Task: estimate the HSE06 on r²SCAN geometries result for an In atom (bonded to 6 O; 3.96 Å from the defect) at interstitial H (charge -1; as a hydroxyl; nearest metals Ga at 2.3 Å, In at 2.3 Å, In at 2.6 Å, In at 2.9 Å and Ga at 2.9 Å) in In-Ga-Zn oxide (amorphous, 3:2:1 metal atomic ratio) (remark: such values missed their lab check, which had only other elements; a learned potential made the glass; it may ionize in a larger cell; metals trap two of the electrons, and in HSE06 such forms are almost never as stable as charge +1).
Answer: ¹¹⁵In nuclear quadrupole coupling constant (C_Q) 225 MHz

Task: estimate the r²SCAN with semicore states result for an In atom (bonded to 5 O at 2.05 to 2.19 Å) in amorphous In-Ga-O with In:Ga = 1:5 (quenched, defect-free, sample ID 5) (remark: such values missed their lab check, which had only other elements; a learned potential made the glass).
Answer: ¹¹⁵In nuclear quadrupole coupling constant (C_Q) 153 MHz